{"formula": "monoclinic Sc3CuPd", "sg": "#10", "xc": "r2SCAN meta-GGA", "mean bond length between the Pd site and its 11 nearest neighbours [angstrom]": 2.897}